First-principles data

Cu4AlGa3Te8 [P1] by PET-OMAD-S+D3(BJ) (machine-learned potential) => formation energy -0.1 eV per atom
Y3PdCd2 [P4/mmm] by WC (remark: doubtful: it includes the strain energy of another functional's geometry) => formation energy -0.5 eV per atom
ordered SnAs0.25P0.75 [Pm-3m] by HSE (remark: doubtful: it includes the strain energy of another functional's geometry) => formation energy 0.0 eV per atom
Mn2FeGa [P4/mmm] by GGA-PBEsol => formation energy -0.1 eV per atom
Hf2Sn3S4Se6 [P3m1] by r²SCAN+D3(BJ) => formation energy -1.0 eV per atom
HfTiSSe3 [Pm] by MACE-MPA-0 (machine-learned potential) (remark: doubtful: it includes the strain energy of another functional's geometry) => formation energy -1.3 eV per atom
SrCuGe3 [I4mm] by r²SCAN => formation energy -0.3 eV per atom
Li3AcBi2 [P-3m1] by r²SCAN => formation energy -0.9 eV per atom
AuZnAs [P-43m] by HSE (remark: doubtful: it includes the strain energy of another functional's geometry) => formation energy 0.0 eV per atom
AlIn5P4Sb2 [Cm] by MACE-MPA-0 (machine-learned potential) => formation energy -0.2 eV per atom
Fe5Pt3 [I-4m2] by GGA-PBEsol => formation energy -0.1 eV per atom
In3TiSn2N2 [P3m1] by GGA-PBEsol => formation energy -0.2 eV per atom
MgPt8 [I4/mmm] by LAK (remark: doubtful: it includes the strain energy of another functional's geometry) => formation energy -0.3 eV per atom
ordered ZnSe0.5Te0.5 [R3m], R3m order with 12% unlike pairs by r²SCAN => formation energy -0.7 eV per atom
Ni6ZnSn [P-6m2] by optB88-vdW (remark: doubtful: it includes the strain energy of another functional's geometry) => formation energy -0.1 eV per atom
Tl2WF6 [P-3m1] by GGA-PBEsol => formation energy -2.0 eV per atom